{"compound": "α-cristobalite SiO2(101) with 4.9 single silanols per nm²", "system": "reaction O-W(NtBu)2(NMe2)* + N2H4 → O-W(NtBu)2(NHNH2)* + HNMe2 (co-reactant's ligand exchange; following O-H* + W(NtBu)2(NMe2)2 → O-W(NtBu)2(NMe2)* + HNMe2; the grafted W is bonded to one O of the surface), 1.63 nm² cell", "method": "transition-state theory on RPBE//r²SCAN+rVV10", "remark": "r2SCAN+rVV10 missed its lab check on barriers; a higher saddle may lie on the way; a lower path may exist", "log10 of the barrier-crossing rate in s⁻¹ per vacant site from the gas phase at 100 °C and 1 Torr": -17.3, "log10 of the barrier-crossing rate in s⁻¹ per vacant site from the gas phase at 200 °C and 1 Torr": -13.3, "log10 of the barrier-crossing rate in s⁻¹ per vacant site from the gas phase at 300 °C and 1 Torr": -10.7, "log10 of the barrier-crossing rate in s⁻¹ per vacant site from the gas phase at 400 °C and 1 Torr": -8.9}